First-principles data

With PBE, we obtain for a neutral O interstitial in cubic SrTiO3 [Pm-3m] (40-atom cell, from the pure elements) a defect formation enthalpy ΔH_f of 3.82 eV.
With MS2, we obtain for Cr substituting for Mn in MnS2 [Fd-3m, #227] (dopant: Cr, 25%) a density of states within about 0.4 eV of the Fermi energy of 0.300 states/eV per atom, a net μ_spin per cell of 11.06 μ_B and a maximum local spin moment of 2.884 μ_B.